First-principles data

| compound | space group | system | theory | remark | total-energy difference E − E(ordered P4̄m2) [meV atom⁻¹] |
|---|---|---|---|---|---|
| Ir₃NiSi₂ | Fmmm, no. 69 | - | HSE06 | doubtful: it includes the strain energy of another functional's geometry | 12.50 |
| Hg4SSe2Te | Pmm2 | - | r²SCAN | - | 1.749 |
| BGa₃P₄ | I4̄2m, no. 121 | Fmm2 order | r²SCAN | - | -54.96 |
| As₂BaCdCs₂ | C2, no. 5 | - | HSE06 | - | -7.272 |
| Mg₄SSe₂Te | C2, no. 5 | - | BLYP | doubtful: it includes the strain energy of another functional's geometry | -1.301 |